First-principles data

We ran PBEsol on HSE06 geometries on the nitrogen–vacancy pair in Si (charge 0, spin 1/2, about Cs symmetry, nucleus: Si with 4 Si at 2.35 to 2.37 Å, 3.82 Å from the atom with the most spin, mean of 2 alike) and found that its net spin within the atom's Voronoi cell is 0.035 electrons.